Relaxed structures from a DFT study of Zn on Sn's site next to a vacancy of O in SnO2 (P42/mnm)

They can include metastable forms and reference structures, such as a clean host or a free molecule. Learned potentials proposed many of the starting structures, and made any amorphous part.

A periodic cell (O79Sn39Zn, charge +2), relaxed in HSE06:
119
Lattice="9.5091 -4.7546 -6.3757 -4.7546 -9.5091 6.3757 -9.5091 4.7546 -6.3757" pbc="T T T"
O 1.41 -3.235 -9.615
O -1.38 -1.467 -9.595
O -3.289 1.457 -9.557
O -3.864 -5.781 -7.956
O -0.918 -3.877 -7.964
O 3.816 -3.824 -7.992
Sn -2.347 -2.409 -7.975
Sn 2.348 -2.359 -7.98
O -3.777 -0.937 -8.006
O 0.887 -0.872 -8.001
O -5.658 0.897 -7.942
O -1.577 -6.347 -6.4
O 3.294 -6.195 -6.377
Sn -4.752 -4.771 -6.388
Sn 0.011 -4.775 -6.381
Sn 4.741 -4.736 -6.373
Zn 8.886 -4.579 -6.437
O -3.276 -3.339 -6.379
O 1.428 -3.273 -6.375
O 6.23 -3.31 -6.364
O -6.154 -1.498 -6.382
O -1.429 -1.497 -6.378
Sn -4.67 -0.082 -6.394
O -3.346 1.479 -6.372
Sn -0.003 -0.014 -6.335
O -8.087 1.582 -6.347
O -0.996 -8.568 -4.801
O 3.844 -8.573 -4.773
Sn 7.116 -7.155 -4.797
Sn -7.135 -7.11 -4.775
Sn 2.398 -7.13 -4.778
O -3.845 -5.759 -4.792
O 0.904 -5.686 -4.775
O 5.68 -5.669 -4.783
O -5.654 -3.861 -4.786
O -0.94 -3.918 -4.782
O 3.809 -3.824 -4.776
Sn -7.104 -2.384 -4.789
Sn -2.345 -2.418 -4.773
Sn 2.379 -2.346 -4.779
O -3.765 -0.955 -4.769
O -8.533 -0.887 -4.789
O -5.623 0.783 -4.792
Sn -6.956 2.196 -4.784
O -5.606 -8.541 -4.717
O 0.909 -0.908 -4.747
Sn -2.276 -7.014 -4.649
O -1.545 -10.918 -3.252
Sn -0.021 -9.482 -3.197
Sn 4.758 -9.532 -3.194
O -3.277 -8.096 -3.216
O 6.239 -8.077 -3.181
O 1.433 -8.029 -3.189
O -6.222 -6.207 -3.171
O 3.301 -6.2 -3.185
Sn -4.761 -4.76 -3.179
Sn -9.489 -4.734 -3.213
Sn 0.061 -4.718 -3.156
Sn 4.759 -4.75 -3.196
O -8.039 -3.288 -3.199
O -3.28 -3.331 -3.181
O -10.964 -1.486 -3.189
O -6.182 -1.473 -3.186
O -1.386 -1.518 -3.164
Sn -4.699 -0.055 -3.163
Sn -9.519 -0.028 -3.198
O -3.391 1.512 -3.219
Sn -4.908 -9.354 -3.066
O -1.41 -6.181 -3.089
O 1.435 -3.19 -3.132
Sn -11.932 -2.483 -1.674
Sn 2.324 -11.848 -1.623
O 0.869 -10.423 -1.606
O -0.946 -8.588 -1.605
O 3.853 -8.604 -1.605
Sn -7.187 -7.083 -1.574
Sn -2.391 -7.141 -1.553
Sn 2.394 -7.138 -1.595
O -8.621 -5.654 -1.593
O -3.855 -5.712 -1.598
O 0.989 -5.626 -1.567
O -10.408 -3.826 -1.618
O -5.681 -3.839 -1.595
O -0.899 -3.844 -1.582
Sn -7.117 -2.377 -1.596
Sn -2.365 -2.405 -1.572
Sn 2.474 -2.349 -1.568
O -8.588 -0.926 -1.595
O -3.808 -0.925 -1.566
O 1.171 -0.591 -1.575
O -5.734 -8.53 -1.485
O -12.916 -4.238 -0.64
O 3.298 -10.981 -0.008
O -1.486 -10.942 -0.018
Sn -0.012 -9.49 -0.005
O -3.309 -8.064 0.006
O 1.463 -8.049 -0.006
O -6.262 -6.168 0.011
O -1.433 -6.214 -0.003
Sn -4.774 -4.758 0.003
Sn -9.507 -4.71 -0.004
Sn 0.009 -4.738 0.01
O -8.062 -3.271 0.005
O -3.317 -3.333 -0.005
O -1.425 -1.554 0.019
O -10.94 -6.211 0.065
O 0.92 -10.423 1.576
O -5.738 -8.588 1.566
O -0.925 -8.581 1.584
Sn -7.169 -7.11 1.589
Sn -2.37 -7.111 1.57
O -3.838 -5.676 1.584
O -8.631 -5.639 1.592
O -0.935 -3.869 1.604
O -3.345 -8.032 3.092
O -1.409 -10.971 3.186
Sn -4.828 -9.442 3.172
O -6.26 -6.167 3.162
O -5.836 -8.56 4.635

A periodic cell (O79Sn39Zn, charge +1, net moment 1 μB), relaxed in HSE06:
119
Lattice="9.5091 -4.7546 -6.3757 -4.7546 -9.5091 6.3757 -9.5091 4.7546 -6.3757" pbc="T T T"
O 0.889 -0.912 -11.148
O -3.328 1.468 -9.562
O 1.366 -3.288 -9.541
O -1.416 -1.52 -9.496
O -3.826 -5.699 -7.974
O 3.813 -3.853 -7.956
Sn -2.555 -2.194 -7.958
O 0.924 -0.895 -7.969
O -3.915 -0.804 -7.958
O -5.745 0.959 -7.986
Sn 2.343 -2.403 -7.936
O -3.3 -8.057 -6.371
O -1.454 -6.151 -6.381
O 3.301 -6.23 -6.378
Sn -4.732 -4.8 -6.382
Sn 4.762 -4.787 -6.374
O -3.236 -3.318 -6.408
O 1.365 -3.277 -6.382
O 6.204 -3.318 -6.371
O -6.177 -1.474 -6.384
O -1.443 -1.493 -6.407
Sn -4.856 0.094 -6.363
O -8.073 1.479 -6.376
O -3.337 1.478 -6.375
Zn 0.267 -5.02 -6.315
O -8.522 -0.981 -4.901
O -5.707 -8.607 -4.762
O -0.912 -8.589 -4.774
O 3.876 -8.584 -4.768
Sn 2.396 -7.161 -4.764
Sn 7.162 -7.153 -4.764
Sn -7.148 -7.135 -4.78
Sn -2.337 -7.111 -4.809
O -3.813 -5.674 -4.781
O -5.618 -3.845 -4.795
O -0.931 -3.82 -4.782
O 3.803 -3.839 -4.815
Sn -7.078 -2.439 -4.805
Sn 2.33 -2.387 -4.818
Sn -2.447 -2.297 -4.786
O -3.876 -0.875 -4.81
O 0.899 -0.9 -4.782
Sn -7.17 2.414 -4.773
O 0.985 -5.737 -4.674
O 5.688 -5.692 -4.749
O -5.742 0.941 -4.745
Sn -9.342 -0.163 -3.315
O -1.494 -10.977 -3.166
Sn -4.741 -9.481 -3.176
Sn -0.009 -9.526 -3.181
Sn 4.763 -9.538 -3.18
O 1.496 -8.112 -3.167
O -3.288 -8.029 -3.201
O -6.211 -6.214 -3.19
O -1.458 -6.172 -3.198
O 3.337 -6.236 -3.168
Sn -9.52 -4.764 -3.196
Sn -4.74 -4.775 -3.185
Sn 0.08 -4.829 -3.161
Sn 4.691 -4.7 -3.214
O -8.046 -3.306 -3.207
O -3.284 -3.299 -3.21
O 1.405 -3.274 -3.206
O -6.213 -1.461 -3.206
O -10.956 -1.384 -3.171
O -1.458 -1.447 -3.211
Sn -4.775 0.01 -3.172
O -3.314 1.451 -3.192
O 6.295 -8.097 -3.12
O -8.591 -0.913 -1.661
Sn 2.357 -11.893 -1.592
O 0.898 -10.456 -1.59
O -5.709 -8.597 -1.589
O -0.91 -8.57 -1.597
O 3.89 -8.587 -1.586
Sn 2.403 -7.165 -1.591
Sn -7.147 -7.121 -1.593
Sn -2.368 -7.126 -1.602
O -8.6 -5.675 -1.598
O -3.822 -5.673 -1.591
O 0.955 -5.704 -1.561
O -10.42 -3.829 -1.601
O -5.658 -3.831 -1.602
O -0.905 -3.841 -1.626
Sn -11.846 -2.36 -1.563
Sn -7.131 -2.387 -1.602
Sn -2.359 -2.384 -1.599
Sn 2.34 -2.33 -1.606
O -3.827 -0.937 -1.602
O 0.894 -0.898 -1.598
Sn 4.739 -14.24 0.004
O -1.471 -10.951 0.001
O 3.296 -10.979 0.001
Sn -4.742 -9.491 -0.005
Sn -0.008 -9.512 -0.001
O 1.501 -8.11 -0.009
O -3.298 -8.034 -0.001
O -10.985 -6.194 0.003
O -6.214 -6.205 0.001
O -1.453 -6.197 -0.003
Sn -9.51 -4.751 0.001
Sn -4.747 -4.755 -0.001
Sn -0.006 -4.739 -0.034
O -8.044 -3.304 -0.003
O -3.265 -3.314 0.011
O -1.44 -1.475 0.012
O 0.912 -10.434 1.591
O -5.698 -8.588 1.58
O -0.907 -8.557 1.594
Sn -7.145 -7.126 1.593
Sn -2.371 -7.119 1.595
O -8.603 -5.685 1.596
O -3.818 -5.668 1.598
O -0.881 -3.871 1.622
O -1.485 -10.962 3.16
Sn -4.755 -9.472 3.183
O -3.277 -8.025 3.198
O -6.217 -6.218 3.191
O -5.696 -8.587 4.779

A periodic cell (O79Sn39Zn), relaxed in HSE06:
119
Lattice="9.5091 -4.7546 -6.3757 -4.7546 -9.5091 6.3757 -9.5091 4.7546 -6.3757" pbc="T T T"
O 0.912 -0.902 -11.157
O 1.457 -3.284 -9.57
O -1.466 -1.429 -9.567
O -3.295 1.438 -9.558
O -3.828 -5.671 -7.972
O -0.912 -3.838 -7.983
Sn -2.319 -2.428 -7.971
O 0.905 -0.899 -7.972
O -5.707 0.921 -8.004
O 3.813 -3.834 -7.939
Sn 2.317 -2.397 -7.937
O -3.819 -0.941 -7.938
Zn 0.147 -4.902 -6.504
O -3.307 -8.062 -6.39
O 3.306 -6.227 -6.372
Sn -4.731 -4.789 -6.364
Sn 4.76 -4.779 -6.377
O 6.209 -3.314 -6.383
O -6.184 -1.473 -6.365
Sn -4.809 0.05 -6.404
O -8.06 1.468 -6.377
O -3.317 1.465 -6.378
O -1.47 -6.182 -6.349
O -3.242 -3.327 -6.319
O 1.411 -3.273 -6.346
O -1.431 -1.496 -6.323
O -5.686 -8.585 -4.786
O -0.918 -8.597 -4.773
O 3.827 -8.578 -4.778
Sn -7.146 -7.141 -4.784
Sn -2.351 -7.126 -4.809
Sn 2.351 -7.111 -4.783
Sn 7.145 -7.134 -4.783
O -3.842 -5.704 -4.768
O 5.689 -5.692 -4.791
O 0.882 -5.634 -4.753
O 3.845 -3.859 -4.771
O -5.64 -3.824 -4.789
Sn -7.133 -2.382 -4.774
Sn 2.373 -2.41 -4.809
Sn -2.545 -2.204 -4.794
O -8.582 -0.924 -4.765
O 0.945 -0.897 -4.777
O -3.9 -0.814 -4.78
O -5.71 0.953 -4.789
Sn -7.147 2.41 -4.771
O -3.214 -3.345 -3.251
O -1.404 -1.532 -3.253
O -1.468 -10.965 -3.157
Sn -4.759 -9.487 -3.188
Sn -0.01 -9.519 -3.179
Sn 4.768 -9.515 -3.198
O -3.282 -8.033 -3.194
O 1.445 -8.041 -3.174
O 6.198 -8.04 -3.195
O -6.219 -6.217 -3.189
O 3.287 -6.212 -3.172
O -1.453 -6.146 -3.2
Sn -9.515 -4.768 -3.192
Sn -4.76 -4.77 -3.195
Sn 4.78 -4.788 -3.186
O -8.012 -3.362 -3.205
O 1.385 -3.298 -3.202
O -10.969 -1.453 -3.2
O -6.165 -1.481 -3.205
Sn -4.817 0.057 -3.165
O -3.321 1.47 -3.188
Sn 0.167 -4.921 -3.066
Sn -9.506 0.003 -3.142
O -8.531 -0.978 -1.693
Sn 2.373 -11.889 -1.597
O 0.932 -10.421 -1.592
O -5.682 -8.586 -1.578
O -0.909 -8.557 -1.593
O 3.873 -8.605 -1.581
Sn 2.428 -7.193 -1.57
Sn -7.137 -7.133 -1.592
Sn -2.378 -7.118 -1.594
O -8.599 -5.69 -1.594
O -3.83 -5.665 -1.598
O -0.875 -3.878 -1.618
O -10.424 -3.838 -1.6
O -5.649 -3.82 -1.607
Sn -7.133 -2.383 -1.609
Sn -2.344 -2.401 -1.612
Sn 2.357 -2.363 -1.601
Sn -11.842 -2.336 -1.569
O -3.815 -0.933 -1.628
O 0.901 -0.928 -1.604
O 0.986 -5.737 -1.472
Sn 4.751 -14.251 -0.008
O -1.453 -10.955 -0.008
O 3.299 -10.977 0
Sn -4.74 -9.506 0.008
Sn -0.007 -9.514 0.001
O 1.486 -8.094 0.016
O -3.3 -8.04 0.002
O -10.974 -6.202 -0.007
O -6.215 -6.204 -0.001
O -1.456 -6.201 0.003
Sn -9.509 -4.75 -0.002
Sn -4.76 -4.742 0.001
O -8.046 -3.307 0.005
O -3.274 -3.309 -0.02
O -1.438 -1.472 -0.02
Sn 0 -4.747 0.055
O 0.903 -10.458 1.593
O -5.702 -8.601 1.594
O -0.916 -8.586 1.595
Sn -7.141 -7.123 1.593
Sn -2.373 -7.132 1.603
O -8.595 -5.677 1.597
O -3.834 -5.674 1.583
O -0.918 -3.825 1.611
O -1.479 -10.983 3.175
Sn -4.729 -9.491 3.178
O -3.296 -8.033 3.206
O -6.207 -6.213 3.187
O -5.705 -8.616 4.76

A periodic cell (O79Sn39Zn, charge +2), relaxed in DD-r2SCAN (24.3% exact exchange):
119
Lattice="9.4416 -4.7208 -6.343 -4.7208 -9.4416 6.343 -9.4416 4.7208 -6.343" pbc="T T T"
O 1.392 -3.207 -9.567
O -1.371 -1.453 -9.547
O -3.273 1.448 -9.509
O 3.781 -3.79 -7.953
O -3.753 -0.927 -7.965
O 0.879 -0.865 -7.958
O -3.839 -5.737 -7.915
O -0.918 -3.844 -7.924
Sn -2.336 -2.388 -7.935
Sn 2.325 -2.339 -7.937
O -5.627 0.898 -7.902
O -1.562 -6.291 -6.368
Sn -4.726 -4.732 -6.356
Zn 8.826 -4.541 -6.406
O -6.113 -1.482 -6.35
Sn -4.644 -0.076 -6.361
O 3.268 -6.145 -6.346
Sn 0.001 -4.743 -6.349
Sn 4.703 -4.699 -6.341
O -3.26 -3.312 -6.347
O 1.409 -3.25 -6.342
O 6.179 -3.285 -6.333
O -1.421 -1.481 -6.345
Sn -0.008 -0.01 -6.303
O -3.328 1.47 -6.339
O -8.039 1.574 -6.315
O -0.994 -8.502 -4.779
Sn -7.087 -7.058 -4.752
Sn 2.376 -7.074 -4.754
Sn 7.061 -7.099 -4.773
O -3.822 -5.716 -4.77
O 0.895 -5.643 -4.751
O 5.637 -5.627 -4.758
O -0.94 -3.885 -4.758
O -5.622 -3.827 -4.762
O 3.776 -3.792 -4.752
Sn -7.059 -2.362 -4.766
Sn 2.355 -2.327 -4.755
O -8.474 -0.877 -4.765
O -5.592 0.785 -4.768
Sn -6.918 2.19 -4.76
O -5.573 -8.477 -4.693
O 3.81 -8.507 -4.749
Sn -2.333 -2.397 -4.748
O -3.742 -0.945 -4.745
O 0.9 -0.899 -4.722
Sn -2.267 -6.963 -4.629
O -1.539 -10.834 -3.235
Sn 4.72 -9.46 -3.178
Sn -0.026 -9.412 -3.181
O -3.259 -8.038 -3.201
O 1.415 -7.97 -3.174
O 6.187 -8.017 -3.165
O -6.18 -6.158 -3.155
O 3.274 -6.15 -3.169
Sn -9.427 -4.698 -3.198
Sn -4.733 -4.721 -3.164
Sn 4.72 -4.712 -3.18
O -7.989 -3.262 -3.184
O -3.264 -3.304 -3.165
O -10.887 -1.468 -3.175
O -6.141 -1.457 -3.171
Sn -9.455 -0.022 -3.183
O -3.371 1.503 -3.202
Sn -4.872 -9.288 -3.053
O -1.404 -6.134 -3.077
Sn 0.054 -4.682 -3.141
O 1.414 -3.163 -3.114
O -1.377 -1.501 -3.148
Sn -4.671 -0.05 -3.148
Sn -11.847 -2.457 -1.666
Sn 2.303 -11.759 -1.615
O 0.858 -10.347 -1.599
O -0.946 -8.522 -1.598
O 3.817 -8.536 -1.598
Sn 2.371 -7.084 -1.588
Sn -7.139 -7.031 -1.567
O -3.83 -5.67 -1.592
O -8.563 -5.613 -1.586
O 0.978 -5.583 -1.56
O -10.34 -3.793 -1.611
O -5.648 -3.806 -1.587
O -0.903 -3.813 -1.575
Sn -7.072 -2.356 -1.589
Sn -2.352 -2.382 -1.564
Sn 2.447 -2.325 -1.56
O -8.53 -0.916 -1.588
O -3.783 -0.915 -1.559
O 1.157 -0.581 -1.555
O -5.698 -8.466 -1.48
Sn -2.378 -7.086 -1.546
O -12.822 -4.188 -0.625
O -1.479 -10.86 -0.017
O 3.27 -10.896 -0.009
Sn -0.017 -9.42 -0.006
O -3.292 -8.005 0.005
O 1.444 -7.99 -0.007
O -1.425 -6.165 -0.004
O -6.219 -6.12 0.009
Sn -9.443 -4.674 -0.006
Sn -4.744 -4.721 0.001
Sn 0.003 -4.7 0.009
O -3.299 -3.306 -0.006
O -8.011 -3.246 0.004
O -1.416 -1.536 0.019
O -10.868 -6.16 0.064
O 0.91 -10.349 1.567
O -5.702 -8.521 1.559
O -0.925 -8.515 1.575
Sn -7.122 -7.056 1.581
Sn -2.357 -7.057 1.561
O -8.573 -5.599 1.583
O -3.813 -5.634 1.575
O -0.938 -3.837 1.595
O -3.324 -7.974 3.078
O -6.217 -6.117 3.146
O -1.406 -10.885 3.17
Sn -4.795 -9.372 3.157
O -5.796 -8.492 4.61

A periodic cell (O79Sn39Zn, charge +1, net moment 1 μB), relaxed in DD-r2SCAN (24.3% exact exchange):
119
Lattice="9.4416 -4.7208 -6.343 -4.7208 -9.4416 6.343 -9.4416 4.7208 -6.343" pbc="T T T"
O 0.892 -0.91 -11.09
O 1.361 -3.268 -9.49
O -3.299 1.452 -9.511
O -1.395 -1.512 -9.446
O -3.791 -5.665 -7.932
O 3.79 -3.827 -7.914
Sn 2.332 -2.39 -7.893
Sn -2.524 -2.187 -7.916
O 0.928 -0.894 -7.927
O -3.877 -0.806 -7.916
O -5.699 0.95 -7.945
O -3.207 -3.3 -6.374
O -1.423 -1.485 -6.372
Sn -4.729 -9.421 -6.338
O -3.271 -8.004 -6.336
O 3.287 -6.188 -6.344
O -1.433 -6.106 -6.349
Zn 0.269 -4.985 -6.283
Sn -4.69 -4.769 -6.348
Sn 4.735 -4.756 -6.34
O 1.355 -3.261 -6.349
O 6.165 -3.301 -6.337
O -6.125 -1.465 -6.35
Sn -4.815 0.089 -6.33
O -8.01 1.463 -6.342
O -3.309 1.462 -6.341
O -8.455 -0.978 -4.872
Sn -7.09 -7.088 -4.754
Sn -2.311 -7.062 -4.784
O -3.776 -5.638 -4.755
O -5.573 -3.819 -4.769
O -0.921 -3.795 -4.755
O 3.78 -3.815 -4.788
Sn -7.023 -2.424 -4.779
Sn 2.319 -2.376 -4.792
Sn -2.423 -2.284 -4.759
O -3.84 -0.873 -4.785
O 0.901 -0.901 -4.755
O -5.662 -8.548 -4.736
O -0.9 -8.529 -4.749
O 3.854 -8.524 -4.742
Sn 2.386 -7.114 -4.739
Sn 7.118 -7.106 -4.74
O 5.658 -5.658 -4.722
O -5.697 0.933 -4.72
Sn -7.112 2.394 -4.747
O 0.986 -5.7 -4.65
Sn -9.273 -0.162 -3.294
Sn -0.003 -9.462 -3.164
Sn 4.737 -9.474 -3.163
Sn -4.7 -9.418 -3.159
O -3.26 -7.977 -3.184
O -6.158 -6.172 -3.172
O 3.321 -6.194 -3.15
O -1.44 -6.129 -3.179
Sn -9.445 -4.735 -3.179
Sn -4.699 -4.743 -3.168
Sn 4.666 -4.672 -3.195
O -7.984 -3.289 -3.189
O -3.255 -3.28 -3.193
O 1.4 -3.255 -3.187
O -6.16 -1.453 -3.189
O -10.872 -1.375 -3.154
O -1.438 -1.438 -3.194
Sn -4.735 0.007 -3.155
O -3.286 1.436 -3.175
O -1.474 -10.901 -3.148
O 1.49 -8.06 -3.15
O 6.257 -8.046 -3.102
Sn 0.088 -4.799 -3.142
O -8.521 -0.913 -1.653
Sn 2.347 -11.812 -1.583
O 0.9 -10.387 -1.581
O -5.663 -8.54 -1.58
O -0.899 -8.511 -1.587
O 3.868 -8.528 -1.576
Sn -7.089 -7.074 -1.584
Sn -2.345 -7.079 -1.592
Sn 2.393 -7.119 -1.581
O 0.957 -5.67 -1.55
O -8.53 -5.641 -1.589
O -3.786 -5.637 -1.582
O -10.34 -3.804 -1.592
O -5.613 -3.805 -1.592
O -0.893 -3.815 -1.617
Sn -7.074 -2.373 -1.592
Sn -2.335 -2.37 -1.59
Sn -11.755 -2.346 -1.554
Sn 2.33 -2.317 -1.597
O -3.791 -0.936 -1.593
O 0.896 -0.896 -1.588
O -1.453 -10.876 0.003
O 3.282 -10.903 0.003
Sn -4.701 -9.429 -0.003
Sn -0.002 -9.449 0
O 1.495 -8.058 -0.008
O -3.27 -7.983 0
O -10.898 -6.152 0.004
O -6.161 -6.162 0.002
O -1.435 -6.154 -0.002
Sn -9.435 -4.721 0.002
Sn -4.706 -4.724 0
Sn 0.001 -4.709 -0.032
O -7.981 -3.287 -0.002
O -3.237 -3.295 0.011
O -1.421 -1.465 0.012
O 0.914 -10.366 1.584
O -5.653 -8.53 1.572
O -0.896 -8.498 1.587
Sn -7.087 -7.079 1.586
Sn -2.348 -7.073 1.588
O -8.534 -5.65 1.589
O -3.783 -5.633 1.591
O -0.871 -3.843 1.615
O -1.466 -10.886 3.144
Sn -4.714 -9.409 3.168
O -3.249 -7.974 3.182
O -6.164 -6.175 3.175
O -5.651 -8.527 4.756

A periodic cell (O79Sn39Zn), relaxed in DD-r2SCAN (24.3% exact exchange):
119
Lattice="9.4416 -4.7208 -6.343 -4.7208 -9.4416 6.343 -9.4416 4.7208 -6.343" pbc="T T T"
O 0.909 -0.896 -11.101
O 1.446 -3.263 -9.523
O -1.453 -1.415 -9.518
O -3.272 1.426 -9.509
O -5.666 0.915 -7.963
O -3.797 -5.632 -7.932
O -0.907 -3.807 -7.945
O 3.785 -3.806 -7.898
Sn -2.304 -2.408 -7.931
Sn 2.3 -2.384 -7.896
O -3.788 -0.937 -7.897
O 0.903 -0.895 -7.932
Zn 0.144 -4.863 -6.47
O -3.282 -8.004 -6.358
O 6.164 -3.292 -6.351
Sn -4.773 0.049 -6.37
O 3.288 -6.182 -6.339
O -1.454 -6.132 -6.316
Sn -4.696 -4.755 -6.333
Sn 4.728 -4.744 -6.345
O -3.219 -3.305 -6.287
O 1.397 -3.254 -6.313
O -6.137 -1.461 -6.332
O -1.417 -1.483 -6.291
O -8.002 1.455 -6.345
O -3.294 1.452 -6.345
O -5.645 -8.521 -4.763
O 3.798 -8.515 -4.753
Sn -7.094 -7.09 -4.76
Sn -2.332 -7.074 -4.785
Sn 2.335 -7.06 -4.759
Sn 7.096 -7.083 -4.758
O 5.652 -5.653 -4.767
O -5.599 -3.795 -4.765
Sn 2.357 -2.393 -4.784
Sn -2.519 -2.193 -4.77
O 0.943 -0.891 -4.753
O -3.868 -0.812 -4.755
O -5.669 0.948 -4.764
O -0.912 -8.533 -4.748
O -3.813 -5.666 -4.744
O 0.88 -5.597 -4.727
O 3.816 -3.829 -4.747
Sn -7.08 -2.367 -4.75
O -8.517 -0.921 -4.741
Sn -7.094 2.393 -4.747
Sn -0.008 -9.452 -3.163
Sn -4.723 -9.419 -3.172
Sn 4.735 -9.447 -3.181
O -3.259 -7.977 -3.178
O 1.435 -7.986 -3.158
O 6.153 -7.984 -3.179
O -6.171 -6.17 -3.173
O 3.268 -6.167 -3.156
O -1.441 -6.099 -3.183
Sn 4.747 -4.755 -3.17
Sn -9.447 -4.734 -3.175
Sn -4.724 -4.736 -3.179
O -7.956 -3.341 -3.189
O -3.19 -3.324 -3.234
O 1.374 -3.274 -3.186
O -6.118 -1.469 -3.189
O -1.389 -1.52 -3.237
O -10.887 -1.441 -3.186
Sn -4.781 0.056 -3.15
O -3.298 1.458 -3.172
O -1.454 -10.886 -3.14
Sn 0.164 -4.883 -3.053
Sn -9.437 0.003 -3.126
O -8.468 -0.972 -1.684
Sn 2.358 -11.804 -1.589
O 0.928 -10.349 -1.584
O -5.642 -8.523 -1.57
O -0.903 -8.494 -1.586
O 3.846 -8.542 -1.572
Sn -7.085 -7.082 -1.584
Sn -2.36 -7.067 -1.585
Sn 2.41 -7.141 -1.562
O -8.535 -5.652 -1.586
O -3.8 -5.627 -1.589
O -10.35 -3.808 -1.592
O -5.608 -3.791 -1.6
O -0.87 -3.847 -1.608
Sn -7.08 -2.367 -1.6
Sn -2.325 -2.384 -1.603
Sn -11.753 -2.316 -1.562
Sn 2.343 -2.346 -1.593
O -3.783 -0.928 -1.621
O 0.899 -0.923 -1.595
O 0.98 -5.696 -1.467
Sn 4.719 -14.148 -0.008
O -1.441 -10.878 -0.009
O 3.279 -10.897 -0.001
Sn -4.705 -9.439 0.008
Sn -0.006 -9.447 0.001
O -3.277 -7.985 0.001
O 1.474 -8.039 0.015
O -10.892 -6.156 -0.007
O -6.167 -6.158 -0.001
O -1.443 -6.155 0.002
Sn -9.44 -4.716 -0.002
Sn -4.725 -4.707 0.001
O -7.987 -3.287 0.004
O -3.251 -3.286 -0.019
O -1.424 -1.459 -0.019
Sn 0.002 -4.714 0.055
O 0.9 -10.386 1.584
O -5.661 -8.539 1.586
O -0.911 -8.524 1.586
Sn -7.088 -7.073 1.585
Sn -2.356 -7.081 1.594
O -8.531 -5.639 1.589
O -3.804 -5.635 1.574
O -0.912 -3.796 1.603
O -1.464 -10.903 3.158
Sn -4.694 -9.425 3.162
O -3.272 -7.977 3.19
O -6.16 -6.166 3.17
O -5.665 -8.553 4.735

A periodic cell (O79Sn39Zn, charge +2), relaxed in r2SCAN:
119
Lattice="9.5192 -4.7596 -6.4013 -4.7596 -9.5192 6.4013 -9.5192 4.7596 -6.4013" pbc="T T T"
O 1.4 -3.232 -9.653
O -1.384 -1.466 -9.637
O -3.296 1.46 -9.597
O -3.872 -5.781 -7.988
O -0.926 -3.876 -7.997
O 3.813 -3.822 -8.026
Sn -2.355 -2.406 -8.008
Sn 2.344 -2.359 -8.01
O -3.785 -0.932 -8.038
O 0.886 -0.871 -8.031
O -5.673 0.902 -7.975
Zn 8.896 -4.579 -6.465
O -1.574 -6.341 -6.427
O 3.295 -6.197 -6.404
Sn -4.764 -4.77 -6.415
Sn 0.002 -4.78 -6.407
Sn 4.741 -4.736 -6.399
O -3.287 -3.336 -6.406
O 1.42 -3.274 -6.4
O 6.232 -3.311 -6.391
O -6.163 -1.495 -6.409
O -1.434 -1.493 -6.403
Sn -4.683 -0.074 -6.419
Sn -0.008 -0.009 -6.362
O -3.356 1.486 -6.398
O -8.108 1.588 -6.374
O -1 -8.574 -4.824
O 3.842 -8.577 -4.793
Sn 7.12 -7.156 -4.818
Sn -7.143 -7.116 -4.796
Sn 2.396 -7.132 -4.798
O -3.855 -5.761 -4.814
O 0.902 -5.689 -4.794
O 5.683 -5.67 -4.803
O -5.667 -3.859 -4.805
O -0.95 -3.919 -4.801
O 3.806 -3.825 -4.796
Sn -7.117 -2.382 -4.809
Sn -2.353 -2.416 -4.792
Sn 2.374 -2.345 -4.798
O -8.545 -0.884 -4.809
O -3.773 -0.949 -4.789
O 0.906 -0.904 -4.766
O -5.641 0.791 -4.812
Sn -6.979 2.212 -4.803
O -5.608 -8.545 -4.746
Sn -2.286 -7.021 -4.674
O -1.552 -10.921 -3.263
Sn -0.025 -9.489 -3.21
Sn 4.759 -9.537 -3.208
O -3.283 -8.103 -3.229
O 6.238 -8.08 -3.195
O 1.427 -8.033 -3.203
O -6.229 -6.209 -3.185
O 3.301 -6.202 -3.198
Sn -4.77 -4.76 -3.193
Sn 4.76 -4.751 -3.21
Sn -9.503 -4.737 -3.227
Sn 0.052 -4.72 -3.169
O -8.053 -3.288 -3.212
O -3.29 -3.329 -3.193
O -10.979 -1.484 -3.201
O -6.192 -1.47 -3.2
O -1.388 -1.516 -3.177
Sn -9.535 -0.024 -3.212
Sn -4.711 -0.048 -3.178
O -3.401 1.52 -3.233
Sn -4.91 -9.366 -3.086
O -1.416 -6.186 -3.105
O 1.423 -3.186 -3.143
Sn -11.949 -2.481 -1.677
Sn 2.323 -11.857 -1.63
O 0.866 -10.432 -1.613
O -0.952 -8.593 -1.611
O 3.85 -8.607 -1.614
Sn -7.196 -7.09 -1.582
Sn -2.398 -7.145 -1.56
Sn 2.391 -7.141 -1.603
O -8.632 -5.659 -1.601
O -3.862 -5.715 -1.605
O 0.987 -5.627 -1.574
O -10.424 -3.826 -1.626
O -5.693 -3.839 -1.602
O -0.911 -3.846 -1.589
Sn -7.129 -2.375 -1.603
Sn -2.371 -2.4 -1.578
Sn 2.469 -2.346 -1.574
O -8.599 -0.922 -1.603
O -3.814 -0.919 -1.574
O 1.157 -0.598 -1.57
O -5.742 -8.538 -1.497
O -12.932 -4.225 -0.616
O 3.297 -10.987 -0.01
O -1.491 -10.95 -0.017
Sn -0.016 -9.498 -0.005
O -3.319 -8.068 0.006
O 1.458 -8.055 -0.007
O -6.271 -6.171 0.009
O -1.436 -6.218 -0.004
Sn -4.783 -4.759 0.001
Sn -9.519 -4.712 -0.006
Sn 0.003 -4.74 0.01
O -8.075 -3.27 0.004
O -3.326 -3.33 -0.007
O -1.421 -1.548 0.019
O -10.952 -6.215 0.064
O 0.919 -10.433 1.582
O -5.751 -8.593 1.572
O -0.932 -8.587 1.591
Sn -7.181 -7.113 1.594
Sn -2.376 -7.115 1.577
O -3.845 -5.679 1.589
O -8.642 -5.641 1.598
O -0.947 -3.871 1.609
O -3.354 -8.039 3.107
O -1.415 -10.978 3.198
Sn -4.837 -9.448 3.185
O -6.268 -6.169 3.174
O -5.845 -8.569 4.659
